Relaxed structures from a DFT study of interstitial C near the interface of SiO2 on 4H-SiC(1-100)

They can include metastable forms and reference structures, such as a clean host or a free molecule. Learned potentials proposed many of the starting structures, and made any amorphous part.

A periodic cell (C81H4O69Si112, charge -1, net moment 1 μB), relaxed in r2SCAN:
266
Lattice="12.3112 0 0 0 10.0772 0 -0.1149 0.7693 25.09" pbc="T T T"
Si 7.641 5.212 0.227
Si 4.555 5.261 0.183
C 1.502 7.178 0.248
C 4.62 7.166 0.159
H 3.056 10.029 0.178
Si 1.484 5.287 0.324
C 7.762 7.106 0.255
Si 10.73 5.138 0.356
C 10.739 7.03 0.361
Si 6.1 2.699 1.07
Si 3.035 2.778 1.139
C 6.072 4.585 1.095
Si 3.074 7.758 1.128
Si 6.167 7.756 1.084
Si 12.299 2.647 1.168
Si 9.201 2.706 1.228
C 9.169 4.546 1.186
C 12.299 4.535 1.175
C 3.039 4.671 1.192
Si 9.226 7.766 1.212
Si 12.283 7.756 1.174
C 3.058 9.629 1.202
C 6.167 9.619 1.19
C 12.247 9.634 1.203
C 9.214 9.651 1.2
Si 1.511 0.193 2.043
Si 4.605 0.217 2.027
C 1.532 2.084 2.045
C 4.557 2.114 2.033
C 7.633 2.075 2.031
Si 7.671 0.182 2.082
Si 10.737 0.193 2.106
C 10.76 2.085 2.101
Si 6.107 5.204 2.887
Si 9.193 5.206 2.937
C 3.063 7.138 2.923
C 6.15 7.106 2.881
C 12.289 7.1 2.942
Si 3.053 5.247 2.951
Si 12.285 5.197 2.95
C 9.217 7.107 2.965
Si 1.519 2.706 3.822
Si 4.573 2.714 3.802
Si 7.651 2.703 3.801
Si 10.752 2.707 3.846
C 1.516 4.596 3.848
C 4.583 4.602 3.829
C 7.649 4.59 3.815
C 10.741 4.593 3.842
Si 1.52 7.747 3.819
Si 7.67 7.734 3.815
Si 10.755 7.732 3.84
Si 4.61 7.753 3.79
C 1.509 9.634 3.827
C 4.599 9.641 3.814
C 7.675 9.625 3.85
C 10.747 9.621 3.864
Si -0.022 0.186 4.725
Si 3.055 0.186 4.701
Si 6.13 0.189 4.705
Si 9.209 0.184 4.731
C -0.021 2.082 4.727
C 3.047 2.081 4.714
C 6.12 2.082 4.693
C 9.2 2.08 4.715
Si 1.511 5.227 5.618
Si 4.591 5.229 5.59
Si 7.663 5.224 5.586
Si 10.746 5.227 5.605
C 1.517 7.122 5.611
C 4.601 7.126 5.584
C 7.674 7.118 5.598
C 10.755 7.118 5.619
Si -0.029 2.709 6.49
Si 3.046 2.707 6.475
Si 6.131 2.706 6.455
Si 9.209 2.708 6.486
C 3.056 4.598 6.505
C 6.125 4.594 6.474
C 9.209 4.596 6.491
C 12.276 4.598 6.511
Si -0.024 7.744 6.503
Si 3.063 7.744 6.483
Si 6.139 7.747 6.473
Si 9.213 7.745 6.49
C -0.024 9.632 6.504
C 3.052 9.633 6.486
C 6.137 9.634 6.484
C 9.217 9.634 6.507
C 4.595 2.08 7.332
C 1.502 2.082 7.369
C 7.668 2.083 7.36
C 10.752 2.091 7.4
Si 1.513 10.265 7.376
Si 4.595 10.262 7.353
Si 7.676 10.266 7.37
Si 10.755 10.269 7.393
Si 6.129 5.227 8.236
C 6.15 7.119 8.249
Si 3.059 5.225 8.283
Si 9.213 5.23 8.265
Si 12.269 5.228 8.286
C -0.03 7.122 8.294
C 3.067 7.12 8.275
C 9.217 7.124 8.273
Si 1.494 2.701 9.131
Si 4.6 2.708 9.081
Si 7.668 2.711 9.124
C 7.661 4.599 9.107
Si 4.628 7.736 9.142
C 4.603 9.62 9.125
C 7.684 9.637 9.148
Si 10.754 2.717 9.186
C 1.498 4.591 9.156
C 4.615 4.597 9.173
C 10.732 4.609 9.217
Si 1.52 7.747 9.155
Si 7.681 7.751 9.151
Si 10.737 7.752 9.183
C 1.508 9.633 9.158
C 10.76 9.641 9.176
C 3.06 2.052 9.92
C 6.115 2.074 9.967
C 9.2 2.085 10.029
Si 3.068 10.232 10.007
Si 6.134 10.268 9.997
Si 9.22 10.278 10.045
C -0.011 2.101 10.11
Si -0.019 10.274 10.078
Si 1.495 5.239 10.914
Si 7.653 5.239 10.851
C 1.527 7.13 10.937
C 4.672 7.118 10.931
C 7.687 7.138 10.939
Si 4.656 5.224 10.981
Si 10.724 5.262 11.02
C 10.719 7.155 10.995
Si 3.045 2.705 11.614
Si 6.073 2.681 11.719
C 3.044 4.593 11.747
Si 9.214 2.692 11.8
C 9.127 4.569 11.787
Si 3.119 7.703 11.775
Si -0.023 7.767 11.81
Si 6.181 7.805 11.831
C 3.082 9.574 11.792
C 6.143 9.679 11.768
C 9.225 9.699 11.836
Si -0.009 2.758 11.922
C 6.212 4.554 11.866
C -0.032 4.652 11.916
Si 9.183 7.821 11.871
C -0.015 9.63 11.873
C 1.617 2.056 12.646
C 4.521 2.094 12.6
C 7.609 2.121 12.641
C 10.742 2.092 12.716
Si 1.57 10.229 12.672
Si 4.596 10.28 12.656
Si 7.655 10.332 12.677
Si 10.767 10.296 12.779
O 8.698 4.947 13.161
O 3.298 6.934 13.232
O 12.245 7.103 13.312
Si 3.004 5.343 13.449
Si 7.153 4.454 13.534
O 6.391 7.493 13.46
O 8.986 7.563 13.504
Si 0.099 5.502 13.593
H 10.677 2.477 13.743
O 7.309 2.84 13.895
O 2.124 2.521 13.952
Si 3.767 2.779 14.132
H 4.626 9.822 14.061
O 1.577 5.257 14.19
O 1.71 9.715 14.198
O 7.618 9.717 14.191
O 4.011 4.407 14.328
Si 7.667 8.086 14.331
O 10.828 9.819 14.345
O 11.399 5.032 14.75
O 6.638 5.129 14.876
O 4.192 2.096 15.507
Si 1.758 9.009 15.643
O 2.804 7.765 15.721
O 7.667 7.795 15.919
O 0.24 8.514 15.949
Si 11.199 9.417 15.873
Si 11.329 4.691 16.328
Si 6.098 5.184 16.398
O 10.992 3.115 16.478
O 5.066 6.436 16.478
O 9.963 8.699 16.587
O 11.549 0.639 16.745
O 2.268 10.138 16.699
Si 3.967 7.55 16.844
Si 4.178 2.868 16.933
O 10.106 5.529 16.939
O 5.474 3.806 16.973
O 2.946 3.904 17.099
O 0.431 4.957 17.115
O 4.592 9.052 17.129
Si 8.521 8.349 17.224
O 7.405 5.294 17.29
Si 11.703 2.041 17.459
O 0.938 2.455 17.687
Si 3.537 10.183 17.718
Si 1.515 3.964 17.834
O 4.132 1.6 17.949
Si 8.835 5.546 17.945
O 7.769 9.63 17.917
O 3.179 7.127 18.2
O 8.72 7.145 18.321
O 11.055 2.087 18.922
O 9.057 4.308 18.979
O 3.047 9.63 19.159
O 1.768 4.363 19.376
Si 7.988 10.224 19.448
Si 3.229 8.055 19.537
O 7.893 1.81 19.64
O 9.549 9.783 19.622
O 4.723 7.876 20.097
Si 8.584 3.259 20.166
O 1.988 7.621 20.443
O 11.599 8.145 20.409
O 6.926 9.405 20.412
Si 11.264 2.149 20.53
Si 10.601 9.389 20.786
Si 1.176 4.345 20.886
O 9.872 2.787 21.041
O 0.18 3.076 21.009
O 6.927 6.748 20.957
Si 6.059 8.108 20.975
O 7.75 4.266 21.122
O 0.343 5.731 21.084
Si 0.539 7.342 21.1
O 11.507 10.715 21.059
O 2.41 4.146 21.949
Si 7.76 5.708 21.927
O 9.593 9.087 21.999
O 9.182 6.553 22.162
O 5.481 8.228 22.478
O 0.597 7.896 22.6
Si 9.304 7.915 23.057
O 2.948 8.898 23.101
Si 2.727 4.5 23.504
C 7.334 5.296 23.649
Si 4.497 8.835 23.591
Si 1.421 8.776 23.656
O 0.802 10.299 23.699
O 5.017 10.377 23.695
O 4.082 5.398 23.766
O 10.518 0.817 23.898
O 7.646 0.964 23.924
O 1.448 5.429 23.907
O 7.949 8.258 23.929
O 7.211 4.043 23.969
H 10.64 5.484 24.035
O 10.602 8.088 24.026
Si 11.999 1.025 24.573
Si 6.137 1.054 24.577
Si 9.104 1.202 24.623
O 2.815 3.257 24.581
O -0.08 2.644 24.779
O 5.627 2.557 24.827
O 9.264 2.797 24.853

A periodic cell (C81H4O69Si112), relaxed in r2SCAN:
266
Lattice="12.3112 0 0 0 10.0772 0 -0.1149 0.7693 25.09" pbc="T T T"
Si 4.529 5.257 0.194
C 1.501 7.173 0.247
C 4.619 7.164 0.158
H 3.053 10.022 0.181
Si 7.648 5.198 0.272
Si 1.485 5.285 0.323
C 7.757 7.085 0.255
Si 10.748 5.134 0.357
C 10.738 7.024 0.364
Si 6.081 2.665 1.148
Si 3.028 2.769 1.135
C 6.072 4.556 1.071
Si 3.067 7.753 1.135
Si 6.16 7.756 1.087
Si 12.299 2.638 1.169
Si 9.206 2.682 1.247
C 9.174 4.528 1.171
C 12.303 4.526 1.175
C 3.036 4.663 1.196
Si 9.226 7.756 1.219
Si 12.285 7.752 1.178
C 3.055 9.62 1.205
C 6.167 9.625 1.189
C 9.209 9.64 1.203
C 12.245 9.628 1.203
Si 1.508 0.184 2.049
Si 4.597 0.196 2.041
C 1.532 2.076 2.042
C 4.544 2.095 2.041
Si 7.671 0.171 2.098
Si 10.738 0.18 2.112
C 7.636 2.068 2.058
C 10.76 2.074 2.104
Si 6.11 5.2 2.894
Si 9.194 5.201 2.943
C 3.062 7.129 2.924
C 6.149 7.099 2.876
C 12.288 7.093 2.942
Si 3.05 5.241 2.959
Si 12.287 5.192 2.954
C 9.215 7.097 2.965
Si 1.518 2.698 3.827
Si 4.569 2.702 3.819
Si 7.655 2.693 3.829
C 1.515 4.588 3.849
C 4.586 4.591 3.823
C 7.65 4.581 3.812
C 10.74 4.583 3.837
Si 1.518 7.739 3.826
Si 4.606 7.743 3.798
Si 7.669 7.726 3.824
Si 10.756 7.725 3.847
C 1.507 9.627 3.829
C 4.599 9.631 3.819
Si 10.754 2.696 3.855
C 7.674 9.614 3.857
C 10.746 9.612 3.866
Si -0.022 0.177 4.732
Si 3.053 0.177 4.71
Si 6.129 0.179 4.716
Si 9.21 0.174 4.741
C -0.02 2.074 4.727
C 3.045 2.072 4.717
C 6.118 2.072 4.699
C 9.204 2.071 4.724
Si 1.51 5.22 5.623
Si 4.593 5.221 5.595
Si 7.663 5.217 5.595
Si 10.745 5.219 5.61
C 1.516 7.115 5.611
C 4.602 7.117 5.584
C 7.673 7.11 5.599
C 10.754 7.11 5.619
Si -0.028 2.702 6.497
Si 3.046 2.7 6.483
Si 6.13 2.698 6.467
Si 9.211 2.7 6.498
C 3.057 4.59 6.503
C 6.125 4.586 6.474
C 9.209 4.589 6.491
C 12.275 4.591 6.509
Si -0.024 7.738 6.509
Si 3.063 7.737 6.489
Si 6.139 7.74 6.481
Si 9.213 7.738 6.497
C -0.024 9.625 6.506
C 3.051 9.625 6.488
C 6.137 9.627 6.488
C 9.217 9.626 6.511
C 4.594 2.073 7.336
C 1.502 2.075 7.37
C 7.668 2.076 7.363
C 10.753 2.084 7.403
Si 1.512 10.258 7.382
Si 4.595 10.255 7.361
Si 7.675 10.259 7.378
Si 10.755 10.262 7.4
Si 6.129 5.221 8.242
Si 3.061 5.22 8.287
Si 9.213 5.225 8.27
Si 12.269 5.223 8.29
C -0.03 7.116 8.295
C 3.068 7.114 8.276
C 6.15 7.113 8.25
C 9.217 7.118 8.274
Si 1.494 2.696 9.136
Si 4.6 2.702 9.088
Si 7.668 2.706 9.131
C 7.661 4.593 9.108
Si 4.628 7.73 9.146
C 4.603 9.614 9.127
Si 10.755 2.711 9.192
C 1.499 4.585 9.153
C 4.615 4.591 9.173
C 10.732 4.603 9.217
Si 1.521 7.741 9.159
Si 7.681 7.746 9.156
Si 10.737 7.747 9.187
C 1.509 9.627 9.159
C 7.684 9.631 9.151
C 10.76 9.635 9.178
C 3.06 2.046 9.922
C 6.115 2.069 9.971
C 9.201 2.08 10.031
Si 3.068 10.227 10.011
Si 6.134 10.262 10.002
Si 9.22 10.273 10.05
C -0.009 2.095 10.111
Si -0.018 10.268 10.081
Si 1.498 5.235 10.915
Si 7.654 5.235 10.855
C 1.528 7.126 10.938
C 4.673 7.113 10.932
C 7.688 7.133 10.941
Si 4.657 5.22 10.985
Si 10.726 5.258 11.023
C 10.72 7.15 10.995
Si 3.046 2.701 11.619
Si 6.074 2.677 11.725
C 3.046 4.589 11.748
Si 9.215 2.688 11.805
C 9.128 4.565 11.788
Si 3.12 7.7 11.778
Si -0.022 7.763 11.812
Si 6.181 7.801 11.834
C 3.083 9.57 11.792
C 6.143 9.675 11.771
C 9.225 9.694 11.837
Si -0.007 2.755 11.926
C -0.028 4.647 11.911
C 6.213 4.551 11.868
Si 9.185 7.817 11.874
C -0.015 9.626 11.872
C 1.619 2.052 12.649
C 4.522 2.09 12.603
C 7.61 2.118 12.644
C 10.744 2.089 12.717
Si 1.571 10.225 12.671
Si 4.596 10.276 12.66
Si 7.655 10.329 12.68
Si 10.768 10.293 12.777
O 8.699 4.944 13.161
O 3.3 6.933 13.234
O 12.246 7.097 13.313
Si 7.154 4.452 13.539
Si 3.008 5.341 13.451
O 6.392 7.487 13.461
O 8.987 7.558 13.505
Si 0.105 5.495 13.587
H 10.679 2.472 13.745
O 7.309 2.837 13.898
O 2.127 2.517 13.955
Si 3.77 2.777 14.135
H 4.625 9.817 14.065
O 1.58 5.254 14.19
O 1.708 9.703 14.192
O 7.619 9.713 14.193
O 4.016 4.406 14.328
Si 7.668 8.083 14.33
O 10.828 9.815 14.341
O 11.404 5.003 14.732
O 6.645 5.13 14.883
O 4.196 2.102 15.513
Si 1.755 9.015 15.644
O 2.801 7.77 15.735
O 7.67 7.796 15.92
Si 11.201 9.431 15.871
O 0.238 8.525 15.96
Si 11.325 4.705 16.316
Si 6.097 5.193 16.401
O 10.964 3.14 16.512
O 5.07 6.45 16.48
O 9.963 8.726 16.593
O 11.548 0.662 16.73
O 2.267 10.158 16.683
Si 4.175 2.881 16.935
O 10.103 5.577 16.885
Si 3.97 7.56 16.851
O 5.47 3.82 16.983
O 2.941 3.917 17.098
O 0.425 4.974 17.108
O 4.586 9.066 17.143
Si 8.521 8.366 17.215
O 7.401 5.305 17.304
Si 11.695 2.054 17.463
O 0.927 2.474 17.692
Si 3.526 10.202 17.71
Si 1.508 3.981 17.826
Si 8.849 5.574 17.905
O 7.762 9.646 17.906
O 4.125 1.616 17.956
O 3.195 7.132 18.216
O 8.726 7.164 18.317
O 11.055 2.068 18.935
O 9.116 4.334 18.931
O 3.01 9.651 19.147
O 1.756 4.38 19.372
Si 7.982 10.267 19.417
Si 3.207 8.084 19.532
O 7.902 1.855 19.589
O 9.533 9.809 19.626
Si 8.607 3.292 20.098
O 4.693 7.941 20.131
O 1.972 7.64 20.442
O 11.583 8.16 20.42
O 6.902 9.491 20.404
Si 11.254 2.164 20.538
Si 10.583 9.405 20.783
Si 1.17 4.354 20.88
O 6.934 6.85 20.923
O 9.859 2.831 21.028
O 0.175 3.084 21.019
O 7.741 4.336 21.013
Si 6.039 8.205 20.966
O 11.467 0.656 21.098
O 0.335 5.739 21.091
Si 0.528 7.351 21.099
Si 7.754 5.764 21.799
O 2.414 4.155 21.941
O 9.559 9.058 21.981
O 9.173 6.506 22.219
O 5.508 8.282 22.495
O 0.592 7.895 22.605
Si 9.303 7.914 23.061
O 2.949 8.905 23.103
Si 2.738 4.499 23.493
C 7.377 5.226 23.575
Si 4.492 8.865 23.599
O 7.357 4.016 23.713
Si 1.42 8.776 23.654
O 0.802 10.298 23.702
O 4.993 10.419 23.725
O 4.106 5.394 23.765
O 10.513 0.815 23.902
O 7.649 0.929 23.915
O 1.466 5.429 23.908
O 7.936 8.209 23.925
H 10.645 5.486 24.032
O 10.594 8.091 24.029
Si 11.998 1.022 24.573
Si 6.15 1.069 24.584
Si 9.099 1.183 24.627
O 2.838 3.256 24.574
O -0.087 2.641 24.777
O 5.761 2.623 24.817
O 9.222 2.786 24.861

A periodic cell (C81H4O69Si112, charge +1, net moment 1 μB), relaxed in r2SCAN:
266
Lattice="12.3112 0 0 0 10.0772 0 -0.1149 0.7693 25.09" pbc="T T T"
C 4.627 7.18 0.131
Si 4.544 5.259 0.189
C 7.754 7.015 0.235
C 1.501 7.166 0.235
H 3.043 10.027 0.18
Si 7.662 5.112 0.329
Si 1.494 5.275 0.319
Si 10.759 5.127 0.38
C 10.739 7.018 0.367
Si 3.04 2.765 1.131
C 6.076 4.556 1.099
Si 3.063 7.751 1.13
Si 6.168 7.751 1.077
Si -0.004 2.632 1.165
Si 6.105 2.672 1.168
C 0.004 4.521 1.179
C 9.192 4.515 1.202
C 3.05 4.663 1.19
Si 9.22 7.739 1.212
Si 12.288 7.747 1.176
C 3.053 9.617 1.199
C 6.178 9.635 1.173
C 9.2 9.633 1.188
C 12.243 9.623 1.191
Si 9.203 2.668 1.256
Si 1.508 0.18 2.047
Si 4.598 0.187 2.037
C 1.539 2.074 2.034
C 4.559 2.083 2.017
Si 7.674 0.172 2.107
Si 10.736 0.167 2.106
C 7.645 2.068 2.086
C 10.76 2.059 2.084
Si 6.111 5.205 2.914
C 3.063 7.127 2.915
C 6.15 7.103 2.869
C 12.288 7.09 2.936
Si 3.054 5.238 2.959
Si 9.201 5.198 2.967
Si 12.294 5.189 2.961
C 9.21 7.094 2.96
Si 1.521 2.695 3.825
Si 4.577 2.697 3.814
Si 7.66 2.694 3.849
C 1.521 4.586 3.848
C 4.587 4.588 3.825
C 7.652 4.582 3.825
C 10.747 4.578 3.841
Si 1.518 7.737 3.825
Si 4.606 7.743 3.797
Si 7.668 7.725 3.827
Si 10.755 7.722 3.845
C 1.506 9.624 3.822
C 4.601 9.629 3.812
Si 10.754 2.69 3.85
C 7.675 9.611 3.856
C 10.744 9.609 3.859
Si 3.052 0.175 4.706
Si 6.13 0.177 4.718
Si 9.211 0.172 4.743
Si 12.288 0.174 4.729
C -0.019 2.071 4.719
C 3.049 2.07 4.708
C 6.118 2.07 4.702
C 9.209 2.069 4.728
Si 1.511 5.218 5.627
Si 4.59 5.219 5.602
Si 7.663 5.218 5.608
Si 10.747 5.217 5.618
C 1.516 7.113 5.607
C 4.6 7.115 5.58
C 7.67 7.109 5.599
C 10.751 7.107 5.615
Si -0.029 2.7 6.495
Si 3.046 2.699 6.483
Si 6.128 2.698 6.473
Si 9.214 2.699 6.505
C 3.055 4.589 6.506
C 6.123 4.585 6.479
C 9.209 4.588 6.496
C 12.276 4.589 6.511
Si -0.026 7.737 6.507
Si 3.061 7.736 6.488
Si 6.136 7.739 6.483
Si 9.211 7.737 6.499
C -0.027 9.624 6.5
C 3.051 9.624 6.482
C 6.135 9.625 6.485
C 9.215 9.624 6.508
C 4.591 2.073 7.337
C 1.501 2.074 7.366
C 7.667 2.075 7.364
C 10.754 2.083 7.405
Si 1.51 10.257 7.377
Si 4.593 10.255 7.359
Si 7.673 10.259 7.378
Si 10.753 10.261 7.398
Si 6.124 5.221 8.248
Si 3.056 5.22 8.293
Si 9.21 5.225 8.277
Si 12.265 5.223 8.294
C -0.035 7.116 8.291
C 3.064 7.114 8.274
C 6.146 7.113 8.251
C 9.212 7.117 8.274
Si 1.49 2.697 9.136
Si 4.596 2.703 9.091
Si 7.666 2.706 9.134
C 7.657 4.593 9.113
Si 4.623 7.73 9.148
C 4.602 9.614 9.122
C 7.68 9.632 9.149
Si 10.754 2.713 9.197
C 1.492 4.586 9.16
C 4.61 4.592 9.179
C 10.729 4.603 9.222
Si 1.516 7.742 9.157
Si 7.676 7.746 9.157
Si 10.733 7.747 9.186
C 1.505 9.628 9.152
C 10.754 9.636 9.171
C 3.055 2.048 9.921
C 6.112 2.071 9.972
C 9.198 2.081 10.034
Si 3.066 10.228 10.001
Si 6.13 10.264 10.002
Si 9.216 10.274 10.047
C -0.012 2.098 10.115
Si -0.025 10.271 10.07
Si 1.485 5.235 10.926
Si 7.647 5.236 10.861
C 1.52 7.126 10.936
C 4.665 7.113 10.935
C 7.681 7.134 10.942
Si 4.649 5.221 10.992
Si 10.718 5.258 11.03
C 10.714 7.15 10.994
Si 3.039 2.701 11.62
Si 6.07 2.681 11.726
Si 9.21 2.689 11.808
C 3.034 4.589 11.754
C 9.121 4.566 11.794
Si 3.11 7.7 11.776
Si -0.029 7.764 11.808
Si 6.174 7.802 11.834
C 3.081 9.572 11.776
C 6.138 9.676 11.771
C 9.218 9.695 11.834
Si -0.012 2.755 11.936
C -0.044 4.65 11.937
C 6.206 4.555 11.878
Si 9.18 7.818 11.87
C -0.025 9.627 11.852
C 4.518 2.092 12.601
C 7.604 2.122 12.648
Si 1.563 10.221 12.637
C 1.616 2.047 12.655
C 10.738 2.084 12.723
Si 4.587 10.279 12.653
Si 7.65 10.333 12.677
Si 10.764 10.289 12.766
O 8.696 4.944 13.17
O 3.277 6.933 13.237
O 12.239 7.108 13.315
Si 7.151 4.454 13.548
Si 2.988 5.341 13.456
O 6.386 7.488 13.466
O 8.984 7.558 13.504
Si 0.082 5.511 13.618
H 10.669 2.463 13.752
O 7.303 2.838 13.905
O 2.132 2.493 13.968
Si 3.773 2.78 14.133
O 1.683 9.628 14.129
H 4.605 9.818 14.059
O 1.562 5.247 14.206
O 7.616 9.718 14.192
O 4.006 4.412 14.332
Si 7.666 8.089 14.319
O 10.832 9.786 14.325
O 11.382 5.094 14.81
O 6.66 5.131 14.907
O 4.234 2.124 15.513
Si 1.763 8.996 15.592
O 2.821 7.766 15.743
Si 11.226 9.423 15.849
O 7.682 7.814 15.919
O 0.257 8.509 15.965
Si 11.338 4.734 16.382
Si 6.127 5.199 16.426
O 10.993 3.159 16.54
O 5.108 6.469 16.537
O 2.288 10.212 16.539
O 9.994 8.735 16.611
O 11.592 0.675 16.672
Si 4.194 2.902 16.93
Si 3.98 7.565 16.864
O 5.497 3.829 17.02
O 2.973 3.954 17.085
O 0.452 4.996 17.148
O 10.135 5.543 17.087
Si 8.531 8.41 17.192
O 4.556 9.082 17.192
O 7.433 5.301 17.34
Si 11.753 2.046 17.433
Si 3.464 10.242 17.645
O 0.978 2.483 17.671
Si 1.548 3.996 17.824
O 7.791 9.729 17.857
O 4.097 1.63 17.951
Si 8.828 5.635 18.024
O 3.19 7.125 18.226
O 8.676 7.242 18.344
O 11.13 1.998 18.919
O 2.772 9.693 19.019
O 8.963 4.546 19.249
Si 8.021 10.387 19.337
O 1.811 4.374 19.375
Si 3.042 8.161 19.458
O 7.998 1.95 19.557
O 9.504 9.818 19.645
O 4.534 8.219 20.108
Si 8.706 3.279 20.247
O 6.803 9.79 20.312
O 1.883 7.637 20.404
O 11.507 8.048 20.423
Si 11.374 2.064 20.514
O 6.875 7.238 20.734
Si 10.552 9.329 20.775
Si 1.226 4.301 20.878
Si 5.827 8.659 20.881
O 10.023 2.787 21.034
O 0.308 2.966 20.994
O 0.342 5.661 21.11
Si 0.476 7.281 21.107
O 11.491 10.622 21.085
O 7.882 3.961 21.515
C 6.626 6.326 21.511
O 2.469 4.143 21.942
O 9.493 8.923 21.931
O 9.199 6.35 22.335
Si 7.958 5.299 22.397
O 5.495 8.522 22.435
O 0.576 7.861 22.599
Si 9.29 7.837 23.078
O 2.928 8.937 23.089
Si 2.766 4.492 23.497
Si 1.394 8.765 23.644
Si 4.454 8.962 23.625
O 0.763 10.281 23.679
O 4.128 5.396 23.761
O 4.933 10.525 23.774
O 7.645 0.862 23.874
O 10.492 0.85 23.889
O 7.474 5.211 23.907
O 1.483 5.411 23.905
O 7.885 8.088 23.885
O 10.565 8.106 24.032
H 10.663 5.469 24.059
Si 11.985 1.022 24.567
Si 6.174 1.11 24.585
Si 9.073 1.185 24.616
O 2.875 3.245 24.57
O -0.091 2.642 24.767
O 5.979 2.72 24.767
O 9.085 2.809 24.831
